According to DD-RSH-CAM, the point defect Cl_S in 2H-tungsten disulfide has a nearest-neighbour Cl–W distance, charge state +1 of 2.45 Å, a Cl off-site displacement, q = +1 of 0.06 Å, a nearest-neighbour Cl–W distance, charge state 0 of 2.46 Å, a Cl off-site displacement, q = 0 of 0.28 Å, a nearest-neighbour Cl–W distance, charge state -1 of 2.48 Å and a Cl off-site displacement, q = -1 of 0.53 Å.